Computed values

crystal  symmetry  case  functional  remark  result
Mg5Y3  Cmmm, No. 65  neutral Mg vacancy (site 1 of 3), 32-atom cell  DFT-r2SCAN  doubtful: the result may have an error that comes from the set-up or the analysis  average outward displacement of the defect's nearest neighbors -0.026 angstrom
Ta2Si  Pnma  neutral Si-on-Ta antisite (9-fold site), 24-atom cell  DFT-r2SCAN  -  average outward displacement of the defect's nearest neighbors -0.012 angstrom; maximum host-atom displacement 0.177 angstrom
RuRhPt6  P4/mmm  neutral Ru-on-Rh antisite, 32-atom cell  DFT-r2SCAN  -  average outward displacement of the defect's nearest neighbors -0.013 angstrom; maximum host-atom displacement 0.020 angstrom
La4PoTe3  Pm-3m, No. 221  neutral La vacancy (next to 6 Te), 32-atom cell  DFT-r2SCAN  -  average outward displacement of the defect's nearest neighbors -0.035 angstrom; maximum host-atom displacement 0.035 angstrom